First-principles data

With rev-vdW-DF2 on r2SCAN+rVV10 geometries, we obtain for the reaction Si-CH3 + HBr → Si-Br + CH4 of one molecule with one Si-CH3 bond in hydrogenated amorphous silicon carbonitride (SiCN:H) with 39% H (modelled as Si36N22C28H54) (at one 1.87 Å bond picked as typical, with the attacked Si bonded to 1 H and 3 C, and the leaving C to 3 H and 1 Si at angles of 105°, 113° and 114° to the bond) (remark: not checked against measurements; the glass is a bond-switching model) an energy of the unreacted molecule adjacent to the bond vs. the isolated molecule and guest-free glass of -0.09 eV.